First-principles data

Crystal	Symmetry	Theory	Offset of the lowest direct gap above the band gap computed with DD-r²SCANH [eV]
LiIn4F5	I4/m	DD-r2SCANH with spin-orbit coupling	0.04
RbKPtTe2	Imm2, orthorhombic	DD-r2SCANH with spin-orbit coupling	0.55
sodalite (Na4Al3Si3O12Cl)	-	DD-r2SCANH	0.00
germanium diiodide	R-3m, rhombohedral	DD-r2SCANH with spin-orbit coupling	0.03
CaLa2SnO6	P21/c, monoclinic	DD-r2SCANH with spin-orbit coupling	0.24
Na3ScBr6	C2, monoclinic	DD-r2SCANH with spin-orbit coupling	0.14
rubidium dibromoiodide	Pnma, orthorhombic	DD-r2SCANH with spin-orbit coupling	0.02
strontium imide	R3m, rhombohedral	DD-r2SCANH with spin-orbit coupling	0.46
beta-K2SO4-type cesium selenate	Pnma, orthorhombic	DD-r2SCANH with spin-orbit coupling	0.02
RbBaScH6	P-6, hexagonal	DD-r2SCANH with spin-orbit coupling	0.36
lead(II) oxide	P4/nmm, tetragonal	DD-r2SCANH with spin-orbit coupling	0.69
NaC4N3	P6322	DD-r2SCANH	0.27
SrCaNF	R3m, rhombohedral	DD-r2SCANH with spin-orbit coupling	0.02
Sr2GaSbO6	R-3	DD-r2SCANH with spin-orbit coupling	0.06
CsClF	I4/mmm	DD-r2SCANH with spin-orbit coupling	0.00
CASN	Cc, monoclinic	DD-r2SCANH	0.03
K3BP2	C2/c, monoclinic	DD-r2SCANH	0.19
mercury(II) hydroxide fluoride	Pmn21, orthorhombic	DD-r2SCANH with spin-orbit coupling	0.00
NaCaYSe3	Imm2, orthorhombic	DD-r2SCANH with spin-orbit coupling	0.46
Pb3O(BO3)F	Pbcm, orthorhombic	DD-r2SCANH with spin-orbit coupling	0.00
LiHgAs2O6	R-3, rhombohedral	DD-r2SCANH with spin-orbit coupling	0.43
rhombohedral lanthanum cobaltite	-	DD-r2SCANH with spin-orbit coupling	0.05
vacancy-ordered double perovskite cesium tellurium chloride	-	DD-r2SCANH with spin-orbit coupling	0.24
NaCaAs	P-62m, hexagonal	DD-r2SCANH with spin-orbit coupling	0.00
ordered Ge0.5Si0.5	P63mc, hexagonal	DD-r2SCANH with spin-orbit coupling	0.24
AgZn2GaTe4	I-4	DD-r2SCANH with spin-orbit coupling	0.00
Li5Al3Si2P2	P-4m2, tetragonal	DD-r2SCANH	0.00
K2PtH4	P42/mnm, tetragonal	DD-r2SCANH with spin-orbit coupling	0.01
WMo2Te6	Cm, monoclinic	DD-r2SCANH with spin-orbit coupling	0.32
Hg3S2F2	I213, cubic	DD-r2SCANH with spin-orbit coupling	0.16
Cs2CaCl4	I4/mmm, tetragonal	DD-r2SCANH with spin-orbit coupling	0.04
LiBi2SbO6	P21/c, monoclinic	DD-r2SCANH with spin-orbit coupling	0.08